Computed values

rev-vdW-DF2 predicts that the band of the bend of OH bonded to Si (mixed with the bend of CH bonded to two C and Ru; 2 modes per cell) at the reacting site after the step O-H* + Ru(EtCp)(dmpd) → O-Ru(EtCp)* + Hdmpd (dmpd = 2,4-dimethylpentadienyl) on alpha-cristobalite SiO2 (101) surface carrying 4.9 × 10¹⁴ single silanols/cm² (slab model with a cell area of 1.6 nm²) (remark: such values missed their lab check in r2SCAN+rVV10; the product may have lower forms) has a harmonic wavenumber (intensity-weighted mean) of 1042 cm-1.
r2SCAN+rVV10 predicts that the band of the antisymmetric Mo-O stretch of O bonded to Mo (mixed with the bend of OH bonded to Ge; one mode per cell) at the reacting site after the step O-H* + MoO2Cl2 → O-MoO2Cl* + HCl on fully passivated Ge(100)-2×1 with one OH on each dimer atom along one side of the row and one H on each along the other (slab model with a cell area of 1.3 nm²) (remark: the product may have lower forms) has a harmonic wavenumber of 955 cm-1 and a harmonic wavenumber with D in place of H of 949 cm-1.
RPBE at r2SCAN's lattice gives B on Si's site next to Hf on Si's site in beta-Si3N4 [P63/m] (charge -1, C1 but nearly Cs symmetry, local vibrational mode: the 3rd highest of 3, in a phonon gap) (remark: its lab check passed, but had no case like this; may lie within the host's longitudinal optical band) a harmonic wavenumber of 764 cm-1.
HSE06 at r2SCAN's lattice predicts that the Ga_Si-N_Si associate in diamond cubic Si [#227] (charge 0, C3v symmetry, local vibrational mode: the only one, 2-fold degenerate) has a harmonic wavenumber (64-site cell, one k-point) of 633 cm-1.
RPBE at r2SCAN's lattice gives an Al_Zn center in ZnGaInO4 [#10] (Ga and Zn ordered in rows, charge +1, Cs symmetry, local vibrational mode: the 2nd highest of 2) (remark: its lab check passed, but had no case like this; may lie within the host's longitudinal optical band) a harmonic wavenumber of 715 cm-1.
r2SCAN+rVV10 predicts that the band of the Hf-F stretch of F bonded to Hf (6 modes per cell) on fluorinated monoclinic HfO2(-111), with 18.3 F per nm² (slab model with a cell area of 1.3 nm²) (remark: such values missed their lab check in r2SCAN+rVV10) has a harmonic wavenumber (intensity-weighted mean) of 659 cm-1.
DFT-PBEsol predicts that the band of the bend of OH bonded to Mo (mixed with the Mo-O stretch of O bonded to Al and Mo; one mode per cell) at the reacting site after the step O-MoF5* + H2O → O-MoF4(OH)* + HF (earlier: MoF6 binds at O-H and loses F as HF) on hydroxylated α-Al2O3(0001), with 15.3 bridging OH per nm² (1.4 nm² cell) (remark: such values missed their lab check in r2SCAN+rVV10; the product may have lower forms) has a harmonic wavenumber of 777 cm-1.
rev-vdW-DF2 predicts that the band of the symmetric N-H stretch of NH2 bonded to N and Ru (one mode per cell) at the reacting site after the step N2H4 → NHNH2* + H* (N2H4 dissociates at a bond to H) on clean Ru(0001) surface (slab model with a cell area of 1.0 nm²) (remark: such values missed their lab check in r2SCAN+rVV10; the product may have lower forms) has a harmonic wavenumber of 3231 cm-1.
hybrid DFT (HSE06) gives the B_N-H_i associate in h-BN (at the measured lattice, charge +1, Cs symmetry, local vibrational mode: the 2nd highest of 2, mainly a stretch of B-H) a harmonic wavenumber (96-site cell, one k-point) of 1967 cm-1.
PBEsol at r2SCAN's lattice predicts that interstitial N next to interstitial O in 4H-SiC [P63mc] (4H polytype, charge -1, Cs symmetry, local vibrational mode: the 2nd highest of 5) has a harmonic wavenumber of 1053 cm-1.
HSE06 at r2SCAN's lattice gives the C_O-H_i associate in monoclinic ZrO2 [#14] (charge +3, at a 3-fold site of O, C1 symmetry, local vibrational mode: the 2nd highest of 5, a bend or wag of H across its bond to C) a harmonic wavenumber of 1446 cm-1.
ωB97X-D3(BJ) predicts that gaseous Al(SH) (name: (sulfanyl)aluminium) has a harmonic wavenumber (mode 1 of 3 in ascending order) of 441 cm-1, a harmonic wavenumber (mode 2 of 3 in ascending order) of 511 cm-1 and a harmonic wavenumber (mode 3 of 3 in ascending order) of 2719 cm-1.
r2SCAN+rVV10 predicts that the band of the Al-N stretch of NH2 bonded to Al and Hf (one mode per cell) at the reacting site after the step N-H* + Hf(NEtMe)4 → N-Hf(NEtMe)3* + HNEtMe on AlN(10-10), with one NH2 on each top Al and one H on each top N (0.9 nm² cell) (remark: noisy force constants; the product may have lower forms) has a harmonic wavenumber of 675 cm-1.
DFT (r2SCAN) gives the Li_Ga-Sn_Ga associate in hexagonal GaN (charge 0, C1 symmetry, local vibrational mode: the 2nd highest of 5, mainly a stretch of N-Li, in a phonon gap) (remark: its lab check passed, but had no case like this) a harmonic wavenumber of 422 cm-1, a harmonic wavenumber (⁶Li in place of ⁷Li at the defect's Li) of 429 cm-1 and a harmonic wavenumber (¹⁵N in place of ¹⁴N at an N 2.19 Å from the defect's Li) of 416 cm-1.
PBEsol at r2SCAN's lattice predicts that a P_In center in bixbyite In2O3 [#206] (charge +2, C2 symmetry, local vibrational mode: the 3rd highest of 4) (remark: its lab check passed, but had no case like this) has a harmonic wavenumber of 841 cm-1.
ωB97X-D3(BJ) predicts that gaseous GeHBr⁻ (doublet, anion of: bromogermylene) has a harmonic wavenumber (mode 1 of 3 in ascending order) of 215 cm-1, a harmonic wavenumber (mode 2 of 3 in ascending order) of 643 cm-1 and a harmonic wavenumber (mode 3 of 3 in ascending order) of 1811 cm-1.
r2SCAN+rVV10 predicts that the band of the Ga-F stretch of F bonded to Ga (4 modes per cell) on fluorinated β-Ga2O3(010), with 2.9 terminal F and 8.7 bridging F per nm² (slab model with a cell area of 1.4 nm²) (remark: such values missed their lab check in r2SCAN+rVV10; noisy force constants) has a harmonic wavenumber (intensity-weighted mean) of 680 cm-1.
ωB97X-D3(BJ) predicts that gaseous MoBr2 (name: molybdenum dibromide) has a harmonic wavenumber (mode 1 of 3 in ascending order) of 50 cm-1, a harmonic wavenumber (mode 2 of 3 in ascending order) of 259 cm-1 and a harmonic wavenumber (mode 3 of 3 in ascending order) of 328 cm-1.
rev-vdW-DF2 predicts that the band of the symmetric C-H stretch of CH3 bonded to Si (3 modes per cell) at the reacting site after the step C-H* + SiMe3(NMe2) → C-SiMe3* + HNMe2 on diamond(111) with 1 ML of H (one on each surface C atom) (slab model with a cell area of 0.9 nm²) (remark: the product may have lower forms) has a harmonic wavenumber (intensity-weighted mean) of 2924 cm-1.